| formula | symmetry | case | theory | remark | result |
|---|---|---|---|---|---|
| WS₂ | - | sulfur recoil atom, 2H, 3-fold W-coordinated, 150 atoms at 0 K, r2SCAN+rVV10 cell, knock-on direction ~3° off [0001], 47° off a bond direction, 0.2 Å miss distance to the S atom 3.1 Å downstream, E_PKA = 35.7 eV, one trajectory | r2SCAN molecular dynamics | may be off, as a trajectory didn't conserve energy well | kinetic energy of the struck atom (at 442.26 fs) 4.06 eV; kinetic energy of the struck atom (at 664.46 fs) 1.32 eV; kinetic energy of the struck atom (at 996.8 fs) 0.20 eV; kinetic energy of the struck atom (at 1490.34 fs) 0.26 eV |
| hydrogen interstitial (H_i) in a-In-Ga-Zn-O with In:Ga:Zn = 2:2:1 | - | sample #2 (168 atoms), Fermi level at the CBM, relative to ½H₂ | DD-PBE0 | a learned potential made the glass; the activation energy is too high, to judge by measurements | lowest formation energy plus long-range migration barrier (charge +1) 0.59 eV |
| amorphous In-Ga-Zn oxide (In:Ga:Zn = 1:3:6) | - | O atom (bonded to 2 Ga and 2 Zn at 1.87 to 2.05 Å), defect-free, quenched sample 7 | r2SCAN meta-GGA | such values missed their lab check; a learned potential made the glass; the sign means little, as η is near 1 | quadrupole coupling C_Q of ¹⁷O 3.46 MHz; field-gradient asymmetry η 0.97 |
| additional He atom in a-Ru₅₀Ta₅₀ | - | one supercell, top saddle on the easiest periodic (endless) path, surrounded by Ta at 1.97, 2.08, 2.09, 2.52 Å, no zero-point energy | r2SCAN meta-GGA | not checked against measurements; a site's energy may be too low, if the glass itself settled; for H in metallic glasses such barriers are mostly above the measured ones; a learned potential made the glass | activation energy of diffusion 1.34 eV |
| gaseous GeH2Me2 | - | name: dimethylgermane | binary-encounter-Bethe (BEB) theory on G0W0 levels//ωB97X-D3(BJ) | not checked against measurements | total electron-impact ionization cross section at 12 eV 0.246 Å²; total electron-impact ionization cross section at 15 eV 1.49 Å²; total electron-impact ionization cross section at 20 eV 4.24 Å²; total electron-impact ionization cross section at 30 eV 7.95 Å²; total electron-impact ionization cross section at 50 eV 10.6 Å²; total electron-impact ionization cross section at 70 eV 10.9 Å² |
| polar o-Hf₀.₅Zr₀.₅O₂ with 3.12% of the cations replaced by Sr and 1.56% of the O sites left vacant as compensation | - | Zr₁₆Hf₁₅SrO₆₃ SQS (one configuration), (111) film strained biaxially by +2%, collective polarization reversal, anions crossing the cation planes, Pbcm-mediated | DFT (PBEsol) | the same calculation in r2SCAN+rVV10 missed its lab check; real films switch at far lower fields | intrinsic coercive field from the path's steepest slope (forward) 18.5 MV/cm; intrinsic coercive field from the path's steepest slope (backward) 16.5 MV/cm |
| HfO2 | Pca21 | La on Hf's site next to Mg on Hf's site, charge 0, spin 1/2, about C1 symmetry, nucleus: O with 3 Hf at 2.05 to 2.24 Å, 2.48 Å from the atom with the most spin | DD-PBE0 on HSE06 geometries | the electron may be partly the host's own | isotropic ¹⁷O hyperfine coupling a -22.6 MHz; axial ¹⁷O hyperfine coupling b (A∥ = a + 2b) -20.8 MHz; quadrupole coupling eQVzz/h of ¹⁷O 2.18 MHz; net spin on the atom (in its Voronoi cell) 0.122 electrons |
| 3C-GaP | - | Si_{P} defect, charge 0, spin 1/2, about Cs symmetry, nucleus: Ga with 3 P at 2.34 to 2.36 Å and 1 Si at 2.45 Å, 2.45 Å from the atom with the most spin | DD-PBE0 on HSE06 geometries | probably depends on the cell's size; sensitive to the k-mesh | net spin on the atom (in its Voronoi cell) 0.080 electrons |
| anatase cell of 16 TiO₂ units in which yttrium replaces 1 of the titanium atoms and chlorine replaces 1 of the oxygen atoms | - | lowest-energy configuration found, zero stress | DFT-LDA | the same calculation in r2SCAN+rVV10 missed its lab check; the rutile cell can't hold a distortion that may lower it; these methods wrongly put other TiO2 phases below rutile | energy relative to the rutile phase 2.5 meV per formula unit |
| AlRu | Pm-3m | antimony diffusion via vacancies, Sb substituting for Ru together with an Ru vacancy as the initial state, whose lowest-energy solute-vacancy complex places Sb on an Al site | PBEsol on r2SCAN geometries | not checked against measurements; an upper bound; activation energies built on it missed their lab check | migration barrier (in all three dimensions) 2.91 eV; top of the highest hop in which the guest moves (above the lowest guest-vacancy pair) 1.87 eV |
| amorphous In-Ga-Zn-O (In:Ga:Zn = 1:1:2) | - | O atom (neighbours Ga at 1.89 Å (which has 4 O), Zn at 1.93 Å (3 O), Zn at 2.02 Å (4 O), In at 2.59 Å (6 O); 3.14 Å from the defect) at an O vacancy holding one H (charge 0; as H on metal; the missing O was bonded to 3 In and 1 Zn; nearest metals Zn at 1.9 Å, In at 2.0 Å, In at 2.3 Å, In at 2.6 Å and Zn at 3.7 Å) | LAK on r2SCAN geometries | not checked against measurements; a learned potential made the glass; it may ionize in a larger cell; this form is never the stable one in HSE06 | isotropic ¹⁷O hyperfine coupling -108 MHz; principal ¹⁷O hyperfine value (smallest in size) -99.0 MHz; principal ¹⁷O hyperfine value (middle in size) -100 MHz; principal ¹⁷O hyperfine value (largest in size) -124 MHz |
| TaN | P-62m | tungsten diffusion via vacancies, Ta-site species + V_Ta pair, chemical-potential range cut off by elemental precipitation or spontaneous vacancies, stability against other compounds not imposed | optB86b-vdW on r2SCAN geometries | the same calculation in r2SCAN missed its lab check; may not be converged with the cell's size; a lower path may be missing; diffusion in real samples may be far faster | activation energy of diffusion with equilibrium vacancies (Ta-rich) 6.75 eV; activation energy of diffusion with equilibrium vacancies (N-rich) 4.07 eV |
| reaction of NH₂O⁻(aq) with the low-k SiOCH model cluster Si(OSiH₃)(OH)₂-CH₃ that cleaves the Si–C bond | - | 3 additional explicit waters, etchant concentration 1 mol/L, direct mechanism with no adduct formation, alternative to the lowest-energy path located | ωB97M-V/C-PCM//B3LYP-D4 | this method missed its lab check | Gibbs energy barrier at 25 °C (largest rise from the reactants or any minimum reached first) 163.4 kJ/mol |
| gaseous NiCl2(thf) | - | name: dichloro(tetrahydrofuran)nickel | G0W0@ωB97X-D3(BJ)//ωB97X-D3(BJ) | not checked against measurements | binding energy of occupied level 7 (counted from the highest, with levels of like energy grouped) 11.2 eV; binding energy of occupied level 8 (counted from the highest, with levels of like energy grouped) 11.4 eV; binding energy of occupied level 9 (counted from the highest, with levels of like energy grouped) 11.4 eV; binding energy of occupied level 10 (counted from the highest, with levels of like energy grouped) 11.5 eV; binding energy of occupied level 11 (counted from the highest, with levels of like energy grouped) 11.7 eV; binding energy of occupied level 12 (counted from the highest, with levels of like energy grouped) 11.7 eV |
| reaction Si(OH)₃-SiH(SiH₃)₂ + OH⁻ (Si-Si cleavage, aqueous, Si cluster model) | - | 1 M etchant, 3 more waters treated explicitly, associative channel | PBE0-D3(BJ)/SMD//B3LYP-D4 | this method missed its lab check; the change with temperature is unreliable | log10 of the Eyring rate per bond in s⁻¹ (80 °C, 1 mol/L of etchant) 3.8 |
| SiF3I adsorbed on Si-terminated ZrSi2(021) (axes c < a < b) | - | - | rev-vdW-DF2 | this method missed its lab check on binding energies | harmonic free energy of adsorption at 10 Pa (200 °C) 0.80 eV; harmonic free energy of adsorption at 10 Pa (300 °C) 1.04 eV; harmonic free energy of adsorption at 10 Pa (400 °C) 1.28 eV |
| wurtzite Al₀.₇₅Y₀.₂₅N(0001) capacitor with Zr(0001) electrodes under short-circuit boundary conditions | - | single-domain film of 8 cation layers, zigzag-chain ordering of the minority cation, hcp Zr coherently strained to the film | r2SCAN+rVV10 | not checked against measurements | mean out-of-plane polar cation-anion offset in the bulk 0.57 Å |
| surface step OH_ads → H_ads + O_ads on tetragonal WSi₂(112) (Si-terminated) with 14.5 O per nm² preadsorbed | - | simulation cell of 1.24 nm² in the surface plane | harmonic transition-state theory on RPBE//rev-vdW-DF2 | the surface itself rearranges; the layer rearranges into a higher form than its reference, and a lower one may exist; the layer has a lower arrangement that the search missed; the layer rearranges into a lower form than its reference; may include a further rebuilding of the surface | log10 of the forward rate constant in s⁻¹ (200 °C) -9.8; log10 of the forward rate constant in s⁻¹ (300 °C) -5.9; log10 of the forward rate constant in s⁻¹ (400 °C) -3.1 |
| homogeneous gas-phase protolytic reaction between TaCl₅ and CH₃CH₂OH producing Ta(CH₃CH₂O)Cl₄ and HCl | - | - | ωB97X-D3(BJ) | - | Ta-O distance (new bond in the first product) 1.82 Å; Ta-O Mayer bond order (new bond in the first product) 1.31; Hirshfeld charge on the Ta in the first product 0.67 e; H-Cl distance (new bond in the second product) 1.28 Å; H-Cl Mayer bond order (new bond in the second product) 0.99 |
| amorphous SiO₂ surface bearing 4.1 OH groups per nm² | - | reaction O-Si(OMe)3* + H2O → O-Si(OH)(OMe)2* + MeOH (co-reactant's ligand exchange; following O-H* + Si(OMe)4 → O-Si(OMe)3* + MeOH; the grafted Si is bonded to one O of the surface), 1.45 nm² slab cell | RPBE//r2SCAN+rVV10 | r2SCAN+rVV10 missed its lab check on barriers; a higher saddle may lie on the way; one patch of a glass that a learned potential made | activation barrier (from the adsorbed state) 1.31 eV; transition-state energy (relative to the separated reactants) 1.17 eV; reverse barrier (from the adsorbed products) 1.08 eV |
| amorphous GaF₃ | - | ligand transfer F* + TiCl4 → Cl* + TiFCl3, which hands Cl to a top Ga atom (originally bonded to 5 F), lateral cell area of 1.39 nm² | r2SCAN+rVV10 | this method missed its lab check on barriers; a higher saddle may lie on the way; a ligand has nearly transferred in the adsorbed state; a lower path may exist; one site of one small amorphous model; the barrier may be largely the molecule's release from another site; the saddle may be that of another motion | activation barrier (from the adsorbed state) 0.29 eV |
| clean Al(100) + 6.3 F/nm² | - | recoil ejection of F from the surface, outermost F atom with 1 F-Al bond to the surface, 8.199 eV recoil along the outward surface normal, 1.27 nm² cell, 0 K, single trajectory | r2SCAN molecular dynamics | - | rise of the F (at 6.16 fs) 0.53 Å; rise of the F (at 13.51 fs) 1.07 Å; rise of the F (at 21.03 fs) 1.51 Å; rise of the F (at 32.28 fs) 2.04 Å; rise of the F (at 45.99 fs) 2.57 Å; rise of the F (at 58.79 fs) 3.02 Å |
| Al₃Pd₂ | P-3m1 | freestanding NW (wire axis ∥ [2-1-10], D = 0.98 nm), modeled as a periodic Al₁₂Pd₈ cell of 20 atoms | r2SCAN meta-GGA | - | share of the bulk's bonds lost in the ideal cut (bonds of up to 3.08 Å) 27 %; share of undercoordinated atoms in the ideal cut 80 % |
| rutile GeO₂ | P4₂/mnm | Tc_{Ge} defect, charge 0, spin 3/2, about D2h symmetry, nucleus: Ge with 6 O at 1.88 to 1.90 Å, 3.45 Å from the atom with the most spin, mean of 4 alike | HSE06 hybrid DFT | the isotropic part lacks core polarization | isotropic ⁷³Ge hyperfine coupling a -2.04 MHz; axial ⁷³Ge hyperfine coupling b (A∥ = a + 2b) -0.13 MHz |